formula, symmetry, case, method, result
Y6C2N, C2/m, "neutral C vacancy, 36-atom cell", r2SCAN meta-GGA, mean outward relaxation of the nearest neighbours around the defect 0.097 Å; maximum host-atom displacement 0.113 Å
Nb₂AlC MAX phase, P6₃/mmc, "Au_Nb, 1 in 16", HSE06 hybrid DFT, density of states within about 0.4 eV of the Fermi energy 0.303 states/eV per atom
zirconium titanium arsenide Zr₃Ti₄As₄, Immm, "neutral Zrᵢ, 33-atom cell, from the pure elements", r²SCAN+D3(BJ), formation energy E_f 2.82 eV
Ta4In, C2/m, "(100) surface, 13.5 Å film", MVS, density of states within about 0.2 eV of the Fermi energy 1.111 states/eV per atom
AsP₅, -, "neutral P_As in a sheet, 30-atom cell", HSE06 hybrid DFT, calculated maximum gap around the Fermi energy 1.702 eV; calculated occupied-unoccupied gap 1.702 eV
magnesium indium tin oxide Mg₃In₂SnO₈, Cm, "neutral Va_Mg (site 1 of 3), 28-atom cell, from the pure elements", MACE-MPA-0+D3(BJ) (machine-learned potential), formation energy E_f 8.24 eV
yttrium silver sulfide YAgS₂, C2/m, -, vdW-DF-cx, calculated maximum gap around the Fermi energy 2.005 eV; calculated occupied-unoccupied gap 2.005 eV
intermetallic Mo₂IrCo, P4/mmm, -, HSE06 hybrid DFT, density of states within about 0.2 eV of the Fermi energy 0.410 states/eV per atom; average band velocity magnitude at EF 7.793 10⁵ m/s